Calculated properties

| Crystal | Symmetry | System | Method | Remark | Result | experiment |
|---|---|---|---|---|---|---|
| Rb2CaCl2Br2 | I4/mmm | - | SCAN+rVV10 | - | CBM effective mass 0.40 m₀ | - |
| VS2 | No. 186 | - | HSEsol | - | magnetic moment 0.33 μ_B/atom | - |
| Zn2WMoN4 | P-6m2 | - | MACE-MPA-0 (machine-learned potential) | - | formation energy -0.15 eV/atom | - |
| MgPtPd2 | No. 123 | - | SCAN | doubtful: it includes the strain energy of another functional's geometry | formation energy -0.57 eV/atom | - |
| TiPtS2Se2 | No. 164 | under 4.5 GPa pressure | HSE06+D3(BJ) | without LO-TO splitting | maximum zone-center phonon frequency (no LO-TO splitting) 376 1/cm | - |
| MgCd2STe2 | No. 5 | - | r2SCAN | doubtful | CBM effective mass 0.12 m₀ | - |
| NbPtCu4 | No. 216 | +1.6% (110) biaxial strain | PBEsol | - | frequency of the lowest Γ-point optical mode (negative values denote imaginary frequencies) 90.09 1/cm | - |
| InSe | No. 12 | - | r2SCAN+D3(BJ) | - | formation energy -0.64 eV/atom | InSe (phase not stated): formation enthalpy -28.2 kcal/mol (298 K, combustion calorimetry) |
| scheelite CaWO4 | - | [110]–[001] shear strain: +1.12% | PET-MAD-S 1.6 (machine-learned potential) | - | elastic strain energy 0.165 meV/atom; shearing stress 0.373 GPa | - |
| B7N6Sb | No. 160 | - | HSE06 | - | formation energy -0.64 eV/atom | - |
| In2Al2PAs3 | No. 156 | -1.2% (10-10) biaxial strain | PBEsol | - | frequency of the lowest Γ-point optical mode (negative values denote imaginary frequencies) 38.24 1/cm | - |
| CdGeO3 | R-3 | on the lattice of ZnGeO3 | r2SCAN | - | ε_s 9.3 | - |
| In5GaP4Sb2 | No. 21 | ε_[010] = -0.5%, uniaxial | HSE06 | - | maximum first-shell bond length around indium 2.768 Å; mean transverse strain ε_trans 0.166 % | - |
| TiPdNiAl | No. 216 | - | r2SCAN | - | cell volume per atom 13.8 Å3/atom | - |
| ScNbAl4 | F-43m | - | PBEsol | - | compression modulus 119 GPa | - |
| SrAl2Te4 | No. 97 | -2.25% biaxial strain parallel to (001), zero out-of-plane strain | HSE06 | - | theoretical minimum direct band gap 2.299 eV | - |
| ScAgZn2 | No. 225 | - | HSE03 | - | cell volume per atom 16.9 Å3/atom | - |
| Co3N | P6322 | -2.25% biaxial strain in the (11-20) plane | PET-OMat-S (machine-learned potential) | without LO-TO splitting | maximum zone-center phonon frequency (no LO-TO splitting) 584 1/cm | - |
| NaK2Br3 | No. 139 | - | LDA | - | compression modulus 24 GPa | - |
| YGaO3 | R-3c | on the lattice of LaGaO3 | PBEsol | - | frequency of the lowest Γ-point optical mode (negative values denote imaginary frequencies) -146.6 1/cm; mean clamped-ion dielectric constant 4.774; isotropically averaged refractive index n(λ → ∞) 2.185; birefringence (n_e − n_o) -0.074 | - |
| AgMn2GaSe4 | I-42m | - | PBEsol | not the ground state | elastic stiffness coefficient c44 19.16 GPa; maximum local spin moment 4.277 Bohr magnetons; Poisson's ratio (Voigt–Reuss–Hill average) 0.385; longitudinal sound velocity v_l (polycrystalline) 3.898 km s⁻¹; v_t (polycrystal) 1.688 km s⁻¹; Debye temperature from elastic constants 196.2 K | - |
| RbGaH4 | No. 216 | - | PBEsol | without LO-TO splitting | maximum zone-center phonon frequency (no LO-TO splitting) 1792 1/cm | - |
| InBPSb | No. 160 | ε_[0001] = -1.5%, uniaxial | r2SCAN | - | cell volume per atom 21.7 Å3/atom | - |
| GaO | Imm2 | +1% uniaxial strain along [010] | LDA | - | elastic strain energy 0.409 meV/atom; uniaxial stress (tension positive) 0.877 GPa | - |